Computed values

Calculations on gaseous Nb(NEt2) (name: (diethylamido)niobium) with B2GP-PLYP-D3(BJ)//ωB97X-D3(BJ) (remark: not checked against measurements) yield a vertical IE of 5.96 eV and an adiabatic ionization energy (rearranged cation) of 5.58 eV.